According to LAK on r2SCAN geometries, an In atom (neighbours O at 2.06, 2.08, 2.10 and 2.23 Å; nearest metal Zn at 3.00 Å; 2.46 Å from the defect) at an O vacancy holding two H (charge +1; as H2; the missing O was bonded to 2 In, 1 Ga and 1 Zn; nearest metals Zn at 2.2 Å, Ga at 2.3 Å, In at 2.6 Å, In at 2.6 Å and Ga at 3.2 Å) in amorphous InGaZnO4 of low density (4.75 g/cm³) (remark: not checked against measurements; a learned potential made the glass; the isotropic part lacks core polarization; this form is never the stable one in HSE06) has an isotropic hyperfine interaction with the indium-115 nucleus of 90.0 MHz, a principal ¹¹⁵In hyperfine coupling constant of least magnitude of 83.0 MHz, a principal hyperfine parameter Aii of ¹¹⁵In (second largest in magnitude) of 84.0 MHz and a ¹¹⁵In hyperfine interaction along the principal axis of strongest coupling of 103 MHz.